Simulation summary

| crystal | system | functional | remark | energy of the final state relative to the neutral passivated site alone and NH3 in the gas [eV] |
|---|---|---|---|---|
| unsaturated bond on a Si atom bonded to three O atoms, close to the interface of SiO₂ on Si₀.₇₅Ge₀.₂₅(110) strained to match Si | 4.3 Å into the amorphous SiO2 from interface 2, total charge 0, reaction: Si-H + NH3 → Si-NH2 + H2 | r²SCAN+rVV10 | one path at one site in one model; an end point may not be fully relaxed; may include a change elsewhere in the stack; the path dips below its end; not checked against measurements | -0.28 |